DFT results

Within DFT-r2SCAN, nitrogen at the oxygen position adjacent to carbon at the oxygen position in α-quartz silicon(IV) oxide [P3221, trigonal] (charge 0, C1 symmetry, atom: the defect's N, with 1 C and 2 Si as neighbours) is found to have an Einstein frequency along the stiffest axis (all other atoms fixed) of 865 cm⁻¹, a middle principal Einstein frequency of the atom with the rest of the lattice held fixed of 805 cm⁻¹ and an Einstein wavenumber along the softest principal axis (all other atoms fixed) of 405 cm⁻¹.

Oxygen at an interstitial site in 4H-carborundum (4H polytype, charge -2, C3v symmetry, atom: the defect's O, with 4 Si as neighbours) was studied in RPBE at r²SCAN's lattice (remark: further local modes may be missing), where its Einstein frequency along the stiffest axis (all other atoms fixed) equals 651 cm⁻¹.

Nitrogen at an interstitial site adjacent to a carbon substitutional in c-elemental silicon (charge -1, Cs symmetry, atom: the defect's N, with 2 Si as neighbours) was studied in DFT-r2SCAN, where its Einstein frequency along the stiffest axis (all other atoms fixed) equals 1141 cm⁻¹, its middle principal Einstein frequency of the atom with the rest of the lattice held fixed equals 330 cm⁻¹ and its Einstein wavenumber along the softest principal axis (all other atoms fixed) equals 126 cm⁻¹.